With r2SCAN+rVV10, we obtain for the (100) surface of CuIrTe4 (P21/c) an ionization potential of 4.48 eV.
Calculations on an AlGaRbS4Tl(001) slab (C2/c) with DFT-r2SCAN yield an ionization potential of 5.76 eV.
With r2SCAN+U, we obtain for the (31-2) surface of ZnNi4O5 (C2/m) an ionization potential of 5.19 eV.
With r2SCAN+U, we obtain for a Fe8O15Sb2(0001) slab (R32) an ionization potential of 5.49 eV.
With DFT-r2SCAN, we obtain for an O7Sc2Ti2(111) slab (C2/m) an ionization potential of 6.93 eV.
With DFT-r2SCAN, we obtain for the (001) surface of LaAsO4 (I41/a) an ionization potential of 7.19 eV.
Calculations on an AlAuTe2(110) slab (I-42d) with DFT-r2SCAN yield an ionization potential of 5.24 eV.
With DFT-r2SCAN, we obtain for an Ag2S3Si(001) slab (P21/c) an ionization potential of 5.74 eV.
With DFT-r2SCAN, we obtain for a Dy2Mn2O7(211) slab (Fd-3m) (remark: 4f levels left out) an ionization potential of 5.26 eV.
Calculations on a BaPdSe2(110) slab (Cmcm) with DFT-r2SCAN yield an ionization potential of 3.67 eV.
With r2SCAN+U+rVV10, we obtain for the (110) surface plane of trippkeite (As2CuO4) an ionization potential of 6.39 eV.
With r2SCAN+rVV10, we obtain for a Cs2S4SnZn(001) slab (Fddd) an ionization potential of 5.11 eV.
With DFT-r2SCAN, we obtain for an Al5CuO8(100) slab (F-43m) an ionization potential of 3.07 eV.
Calculations on a MoO6Te(10-10) slab (R-3) with DFT-r2SCAN yield an ionization potential of 8.29 eV.
With DFT-r2SCAN, we obtain for the (001) surface of ZnPSe2S (P-1) an ionization potential of 6.19 eV.
With DFT-r2SCAN, we obtain for the (011) surface of RbTaTeO6 (Imma) an ionization potential of 4.96 eV.